- cubic O3SrTi [Pm-3m], Li_i center: DD-RSH-CAM distance between Li and its nearest neighbor O in the +1 charge state 1.87 Å
- ordered Hf0.5Zr0.5O2 [P21], Li_Hf center, ordered phase of the alloy: r2SCAN meta-GGA distance between Li and its nearest neighbor O in the 0 charge state 1.90 Å, displacement of Li from the lattice site in charge state 0 0.43 Å